{"compound": "Cs2NaVO4", "space_group": "P21/m, no. 11", "method": "DFT-r2SCAN", "Cs rms displacement from equilibrium along a, ⟨u_a²⟩^(1/2), at 298 K [Å]": 0.146, "rms vibrational amplitude of Cs in the b direction at 298 K [Å]": 0.138, "root mean square atomic displacement (Cs, ∥ c, 298 K) [Å]": 0.128, "Na rms displacement from equilibrium along a, ⟨u_a²⟩^(1/2), at 298 K [Å]": 0.119, "rms vibrational amplitude of Na in the b direction at 298 K [Å]": 0.125, "root mean square atomic displacement (Na, ∥ c, 298 K) [Å]": 0.123}
{"compound": "Tl2Mn(SO4)2·6H2O", "space_group": "P21/c, no. 14", "method": "r2SCAN+U+rVV10", "Tl rms displacement from equilibrium along a, ⟨u_a²⟩^(1/2), at 298 K [Å]": 0.176, "rms vibrational amplitude of Tl in the b direction at 298 K [Å]": 0.182, "root mean square atomic displacement (Tl, ∥ c, 298 K) [Å]": 0.184, "Mn rms displacement from equilibrium along a, ⟨u_a²⟩^(1/2), at 298 K [Å]": 0.149, "rms vibrational amplitude of Mn in the b direction at 298 K [Å]": 0.145, "root mean square atomic displacement (Mn, ∥ c, 298 K) [Å]": 0.137}
{"compound": "HfCo2Si2", "space_group": "I4/mmm, no. 139", "method": "DFT-r2SCAN", "root mean square atomic displacement (Hf, ∥ c, 298 K) [Å]": 0.070, "u_rms,⊥c(Hf, 298 K) [Å]": 0.063, "root mean square atomic displacement (Co, ∥ c, 298 K) [Å]": 0.064, "u_rms,⊥c(Co, 298 K) [Å]": 0.053, "root mean square atomic displacement (Si, ∥ c, 298 K) [Å]": 0.058, "u_rms,⊥c(Si, 298 K) [Å]": 0.061}
{"compound": "LiEuP4O12", "space_group": "C2/c, no. 15", "method": "DFT-r2SCAN", "P rms displacement from equilibrium along a, ⟨u_a²⟩^(1/2), at 298 K [Å]": 0.081, "rms vibrational amplitude of P in the b direction at 298 K [Å]": 0.082, "root mean square atomic displacement (P, ∥ c, 298 K) [Å]": 0.086, "O rms displacement from equilibrium along a, ⟨u_a²⟩^(1/2), at 298 K [Å]": 0.111, "rms vibrational amplitude of O in the b direction at 298 K [Å]": 0.106, "root mean square atomic displacement (O, ∥ c, 298 K) [Å]": 0.109}
{"compound": "Nd2O2S", "space_group": "P-3m1, no. 164", "method": "DFT-r2SCAN", "root mean square atomic displacement (Nd, ∥ c, 298 K) [Å]": 0.066, "u_rms,⊥c(Nd, 298 K) [Å]": 0.065, "root mean square atomic displacement (O, ∥ c, 298 K) [Å]": 0.077, "u_rms,⊥c(O, 298 K) [Å]": 0.078, "root mean square atomic displacement (S, ∥ c, 298 K) [Å]": 0.073, "u_rms,⊥c(S, 298 K) [Å]": 0.080}
{"compound": "HgCdTe2", "space_group": "P3m1", "method": "r2SCAN+rVV10", "root mean square atomic displacement (Hg, ∥ c, 298 K) [Å]": 0.204, "u_rms,⊥c(Hg, 298 K) [Å]": 0.203, "root mean square atomic displacement (Cd, ∥ c, 298 K) [Å]": 0.165, "u_rms,⊥c(Cd, 298 K) [Å]": 0.164, "root mean square atomic displacement (Te, ∥ c, 298 K) [Å]": 0.146, "u_rms,⊥c(Te, 298 K) [Å]": 0.146}
{"compound": "Ba2AuN2", "space_group": "C2/c, no. 15", "method": "DFT-r2SCAN", "Ba rms displacement from equilibrium along a, ⟨u_a²⟩^(1/2), at 298 K [Å]": 0.118, "rms vibrational amplitude of Ba in the b direction at 298 K [Å]": 0.120, "root mean square atomic displacement (Ba, ∥ c, 298 K) [Å]": 0.125, "Au rms displacement from equilibrium along a, ⟨u_a²⟩^(1/2), at 298 K [Å]": 0.131, "rms vibrational amplitude of Au in the b direction at 298 K [Å]": 0.168, "root mean square atomic displacement (Au, ∥ c, 298 K) [Å]": 0.208}
{"compound": "BaLa2F8", "space_group": "C2/m", "method": "DFT-r2SCAN", "F rms displacement from equilibrium along a, ⟨u_a²⟩^(1/2), at 298 K [Å]": 0.151, "rms vibrational amplitude of F in the b direction at 298 K [Å]": 0.133, "root mean square atomic displacement (F, ∥ c, 298 K) [Å]": 0.136}
{"compound": "MgHgSi2P4", "space_group": "I-4, no. 82", "method": "DFT-r2SCAN", "root mean square atomic displacement (Mg, ∥ c, 298 K) [Å]": 0.116, "u_rms,⊥c(Mg, 298 K) [Å]": 0.102, "root mean square atomic displacement (Hg, ∥ c, 298 K) [Å]": 0.129, "u_rms,⊥c(Hg, 298 K) [Å]": 0.116, "root mean square atomic displacement (Si, ∥ c, 298 K) [Å]": 0.082, "u_rms,⊥c(Si, 298 K) [Å]": 0.082}
{"compound": "Y2O2(CN2)", "space_group": "P63/mmc, no. 194", "method": "DFT-r2SCAN", "root mean square atomic displacement (N, ∥ c, 298 K) [Å]": 0.075, "u_rms,⊥c(N, 298 K) [Å]": 0.111}
{"compound": "Ba2La3Si3O12F", "space_group": "P63/m, no. 176", "method": "DFT-r2SCAN", "root mean square atomic displacement (Ba, ∥ c, 298 K) [Å]": 0.070, "u_rms,⊥c(Ba, 298 K) [Å]": 0.092, "root mean square atomic displacement (La, ∥ c, 298 K) [Å]": 0.075, "u_rms,⊥c(La, 298 K) [Å]": 0.072, "root mean square atomic displacement (Si, ∥ c, 298 K) [Å]": 0.070, "u_rms,⊥c(Si, 298 K) [Å]": 0.068}
{"compound": "CaB2S4", "space_group": "Cccm, no. 66", "method": "DFT-r2SCAN", "Ca rms displacement from equilibrium along a, ⟨u_a²⟩^(1/2), at 298 K [Å]": 0.116, "rms vibrational amplitude of Ca in the b direction at 298 K [Å]": 0.098, "root mean square atomic displacement (Ca, ∥ c, 298 K) [Å]": 0.097, "B rms displacement from equilibrium along a, ⟨u_a²⟩^(1/2), at 298 K [Å]": 0.075, "rms vibrational amplitude of B in the b direction at 298 K [Å]": 0.091, "root mean square atomic displacement (B, ∥ c, 298 K) [Å]": 0.091}